1. rhombohedral CsK2BiF6 (space group R3): DFT-r2SCAN formation energy per atom -2.83 eV atom⁻¹